Simulation summary

Q: What does r2SCAN with HSE06 band edges give for orthorhombic ZnGaAlO4 in No. 74?
A: The p-type doping limit above the VBM is 2.03 eV and the n-type doping limit below the CBM is 0.21 eV.